Computed values

[HSE12s] FeB in Cmcm, no. 63, +6.75% shear strain between [100] and [001] (remark: doubtful): strain energy per atom = 16.57 meV/atom, shear stress τ = 8.721 GPa
[PBEsol] Cd2HfSnO6 in R3, no. 146, -3% biaxial strain in the (0001) plane: strain energy per atom = 23.24 meV/atom, average in-plane stress (σxx + σyy)/2 (tensile > 0) = -10.01 GPa
[r2SCAN] BaAu2SiTe3Se in P1, no. 1, -1.6% uniaxial strain along [100]: strain energy per atom = 0.603 meV/atom, uniaxial stress (tension positive) = -0.368 GPa
[PET-OMat-S (machine-learned potential)] GeSi5N8 in F-43m, +0.8% uniaxial strain along [111]: strain energy per atom = 1.088 meV/atom, uniaxial stress (tension positive) = 5.105 GPa
[MACE-MPA-0 (machine-learned potential)] TiZn2Si in P4/mmm, no. 123, +2% biaxial strain in the (001) plane, other dimensions held: strain energy per atom = 10.43 meV/atom, average in-plane stress (σxx + σyy)/2 (tensile > 0) = 5.522 GPa
[PBEsol] MgBeCd4Se2Te4 in C2, +2% uniaxial strain along [010], other dimensions held: strain energy per atom = 2.036 meV/atom, uniaxial stress (tension positive) = 1.101 GPa
[r2SCAN+D3(BJ)-ATM] Fr2AgGaF6 in Fm-3m, no. 225, +1.5% biaxial strain in the (111) plane: strain energy per atom = 1.832 meV/atom, average in-plane stress (σxx + σyy)/2 (tensile > 0) = 1.106 GPa
[LDA] PoTeSe4 in P2/m, no. 10, +1.8% shear strain between [100] and [010]: strain energy per atom = 0.742 meV/atom, shear stress τ = 0.488 GPa
[PBEsol] tetragonal WO3 in P4/nmm, no. 129, +3% shear strain between [001] and [110]: strain energy per atom = 2.320 meV/atom, shear stress τ = 1.786 GPa
[PET-OMAD-S+D3(BJ) (machine-learned potential)] delafossite YCuO2 in R-3m, no. 166, +2.4% biaxial strain in the (0001) plane: strain energy per atom = 10.41 meV/atom, average in-plane stress (σxx + σyy)/2 (tensile > 0) = 4.522 GPa
[bond-order (force field)] Cd3Se2Te in P3m1, no. 156, +3% biaxial strain in the (0001) plane, other dimensions held: strain energy per atom = 16.46 meV/atom, average in-plane stress (σxx + σyy)/2 (tensile > 0) = 2.807 GPa
[r2SCAN] In3GaP3As in Pm, no. 6, -2.25% biaxial strain in the (001) plane: strain energy per atom = 11.11 meV/atom, average in-plane stress (σxx + σyy)/2 (tensile > 0) = -3.218 GPa